At the PBEsol level, a (110) slab of MgHfIr2 intermetallic (P4/mmm) (4.5 Å film) (remark: doubtful) shows a work function of 4.30 eV. At the HSE06 level, the (100) surface of CaNiSi3 (I4mm) (6.1 Å film) shows a work function of 4.10 eV.